DFT results

We ran rev-vdW-DF2 on ordered MoSe<sub>0.5</sub>Te<sub>1.5</sub> [P3m1, no. 156] and found that its calculated band gap is 0.56 eV.
We ran DFT (LDA) on Hf<sub>2</sub>Pb<sub>3</sub>C<sub>3</sub>Sn<sub>2</sub> [R3m, no. 160] (at 4 GPa) and found that its calculated band gap is 0.00 eV.
We ran DFT (r2SCAN) on TiSiN [I4<sub>1</sub>md, no. 109] (+1.6% biaxial strain in the (001) plane, other dimensions held) and found that its calculated band gap is 0.00 eV.
When Pb4Nb2O9 [P-3m1] (at 2 GPa) is calculated with DFT-PBE, the calculated band gap is 2.31 eV.